## hexagonal TcOF4 (P6_3/m)
r2SCAN+rVV10 shifted to the HSE06 gap results
long-wavelength refractive index: 1.72
ε_inf: 2.96
refractive index at 589 nm: 1.75
long-wavelength birefringence: 0.059
birefringence at 589 nm: 0.062
νd: 32

## monoclinic BaRhGe (P2_1/c)
r2SCAN results
product of resistivity and electron mean free path along the least favourable axis: 108 ×10⁻¹⁶ Ω m²

## AlPO4 (Cmcm)
r2SCAN + SOC results
valence-band spin-splitting energy: 0.00 meV
coefficient α of the SOC-induced valence-band spin splitting: 0.00 eV Å
energy separation of the spin-split conduction bands: 0.00 meV
conduction-band spin-splitting constant α: 0.00 eV Å

## Hg3UTe2Br6 (C2/m)
r2SCAN+U shifted to the HSE06 gap results
theoretical E_onset − Eg: 0.59 eV
E_onset (direct absorption, α = 10/μm): 3.39 eV
optical absorption coefficient for vertical transitions at a wavelength of 589 nm: 0.00 per μm
ideal solar cell efficiency η (thickness L = 0.5 μm, direct absorption): 6.0 %

## NaNiCl4 (P-1)
r2SCAN+U+rVV10 shifted to the HSE06 gap results
long-wavelength refractive index: 2.44
ε_inf: 5.94
refractive index at 589 nm: 1.99
long-wavelength birefringence: 0.961
birefringence at 589 nm: 0.636
E_onset (direct absorption, α = 1/μm): 1.21 eV

## hexagonal La5Pb3Sb (P6_3/mcm)
r2SCAN results
density of states at the Fermi level with spin-orbit coupling: 0.31 per eV per atom

## monoclinic Li2CeSmSe4 (P2/m)
r2SCAN results
electron DOS effective mass: 0.80 m0
Nc at room temperature: 1.8e+19 cm⁻³
spacing of the two lowest conduction bands in the spin channel of the CBM: 0.04 eV
hole DOS effective mass: 29 m0
effective density of states at the valence band edge at room temperature: 3.9e+21 cm⁻³
energy separation to the next valence band of the same spin: 1.30 eV

## monoclinic La2Cl5 (P2_1/m)
r2SCAN+rVV10 results
ΔEf: -2.73 eV atom⁻¹